First-principles data

vdW-DF3-opt1 gives hexagonal BaZnGa (space group P6_3/mmc) a DOS near EF (about ±0.4 eV) of 0.849 states/eV per atom.
r2SCAN gives the point defect Al_Ge (site 3 of 10) in monoclinic Ge10Si5C (space group Pm) (on 1 of 20 sublattice sites) a DOS near EF (about ±0.4 eV) of 0.106 states/eV per atom.
AM05 gives the point defect P_N in triclinic Ba8AuN2 (space group P-1) (on 1 of 6 sublattice sites) a DOS near EF (about ±0.4 eV) of 0.632 states/eV per atom.
LDA predicts that the neutral point defect As_Bi in orthorhombic SrBiAs (space group Cmcm) (30-atom supercell) (remark: doubtful: the cells may differ in a second way, such as a distortion that only some of them made, so their differences needn't come from the stated change) has a DOS near EF (about ±0.4 eV) of 0.370 states/eV per atom.